Q: What does DD-r2SCAN give for a vacancy of Ti in anatase TiO2 in I41/amd (net spin 1 μB at charge -1 and 0 μB at charge -2, in a metastable form at charge -2) (remark: one charge is never the lowest (negative U); such values missed their lab check)?
A: The reorganization energy in charge state -1, from the optimized geometry of charge state -2 is 1.54 eV, the S (q = -1, from the q = -2 geometry) is 28, the energy of the effective phonon mode at charge -1, 1D configuration coordinate for the -1/-2 transition is 50 meV, the reorganization energy in charge state -2, from the optimized geometry of charge state -1 is 1.51 eV, the S (q = -2, from the q = -1 geometry) is 25 and the energy of the effective phonon mode at charge -2, 1D configuration coordinate for the -1/-2 transition is 55 meV.

Task: estimate the ωB97X-D3(BJ) result for the product complex of the gas-phase ligand exchange SiH2F2 + AlH3 → SiH3F + AlH2F (singlet).
Answer: Al–F distance (bond formed in the reaction) 1.69 Å and Al-F MBO (bond formed on reaction) 0.93